Relaxed structures from a DFT study of B on S's site in free-standing monolayer 1T-HfS2

They can include metastable forms and reference structures, such as a clean host or a free molecule. Learned potentials proposed many of the starting structures, and made any amorphous part.

A slab (BHf36S71, charge +1), relaxed in HSE06:
108
Lattice="21.8967 0 0 -10.9484 18.9631 0 0 0 19" pbc="T T F"
S 19.817 0.906 7.776
S 18.217 4.201 7.907
S 10.922 16.836 7.908
S 16.319 1.038 7.997
S 14.575 4.21 8.047
S 16.439 7.352 8.05
S 9.109 13.678 8.047
S 12.761 13.722 8.05
S 7.234 16.775 7.998
S 9.098 1.081 8.133
S 12.729 1.055 8.082
S 10.939 4.225 8.13
S -1.739 7.31 8.097
S 12.767 7.373 8.095
S -3.639 10.517 8.059
S 0.02 10.5 8.091
S 3.661 10.499 8.133
S 7.304 10.522 8.13
S 10.943 10.531 8.096
S 14.597 10.535 8.064
S -5.484 13.714 8.059
S -1.833 13.691 8.071
S 1.812 13.672 8.082
S 5.453 13.657 8.082
S 3.605 16.831 8.057
S -3.67 16.892 8.091
S -0.027 16.857 8.081
S -7.312 16.963 8.097
S 5.433 1.123 8.206
S 1.792 1.324 8.179
S 0.218 4.05 8.179
S 7.307 4.242 8.215
S 1.865 7.305 8.206
S 5.502 7.368 8.215
S 9.121 7.373 8.17
S 3.706 4.247 8.294
B 0.401 2.339 9.086
Hf 19.994 3.032 9.189
Hf 10.798 18.961 9.19
Hf 16.393 3.131 9.428
Hf 9.084 15.792 9.428
Hf 7.22 18.918 9.366
Hf 12.776 3.154 9.525
Hf 14.618 6.314 9.493
Hf 18.271 6.273 9.462
Hf -1.831 9.461 9.493
Hf 12.787 9.49 9.517
Hf 16.426 9.467 9.484
Hf -3.661 12.636 9.49
Hf -0.016 12.629 9.509
Hf 3.632 12.64 9.53
Hf 7.294 12.648 9.525
Hf 10.952 12.663 9.493
Hf 14.587 12.653 9.484
Hf -5.495 15.808 9.493
Hf -1.845 15.795 9.509
Hf 1.795 15.785 9.506
Hf 5.434 15.784 9.486
Hf 12.743 15.847 9.463
Hf -0.011 18.95 9.529
Hf 3.613 18.938 9.485
Hf 3.64 0.018 9.632
Hf 7.299 0.002 9.554
Hf 9.169 3.166 9.6
Hf 0.01 6.305 9.632
Hf 10.982 6.334 9.573
Hf 1.826 9.482 9.554
Hf 5.501 9.519 9.6
Hf 9.151 9.504 9.574
Hf 5.594 3.192 9.696
Hf 3.737 6.409 9.697
Hf 7.357 6.355 9.671
Hf 2.172 3.361 9.979
S 18.32 2.071 10.789
S -1.84 5.056 10.825
S -9.315 18.002 10.825
S 9.129 17.991 10.79
S 14.634 2.094 10.917
S 16.455 5.215 10.885
S -3.643 8.369 10.901
S 14.622 8.418 10.93
S -5.485 11.583 10.911
S -1.846 11.562 10.927
S 12.776 11.615 10.93
S -3.683 14.745 10.926
S -0.027 14.734 10.941
S 3.625 14.744 10.946
S -7.347 14.784 10.901
S 7.305 14.788 10.917
S 10.919 14.803 10.885
S 1.808 17.891 10.945
S 5.452 17.897 10.892
S 10.987 2.088 10.99
S 9.185 5.271 11.046
S 12.82 5.259 10.962
S -0.024 8.41 10.986
S 7.332 8.48 11.046
S 10.987 8.451 10.988
S 1.8 11.587 10.966
S 5.477 11.632 10.99
S 9.14 11.634 10.962
S -5.502 17.898 10.986
S -1.839 17.889 10.966
S 7.37 2.076 11.061
S 5.532 5.301 11.124
S 3.658 8.506 11.061
S 3.797 2.036 11.223
S 1.836 5.431 11.224
